PET-OMat-S+D3(BJ) (machine-learned potential) run on In3GaSe2S2 (space group R3m, rhombohedral), uniaxially strained by +3% along [11-20] finished: strain energy = 4.305 meV/atom, uniaxial stress (tension positive) = 1.726 GPa
rigid-ion Morse (force field) run on Mg2TiO4 (space group P-3m1, trigonal), under +4.5% shear between [1-100] and [0001] finished: strain energy = 3.543 meV/atom, shearing stress = 2.169 GPa
SevenNet-0 (machine-learned potential) run on CaF2-type PtGa2, uniaxially strained by +2% along [001] finished: strain energy = -0.373 meV/atom, uniaxial stress (tension positive) = -0.234 GPa
GFN1-xTB (tight binding) run on wurtzite BP, -2% equibiaxial strain in (0001) finished: strain energy = 13.43 meV/atom, avg. in-plane stress (+ = tension) = -9.333 GPa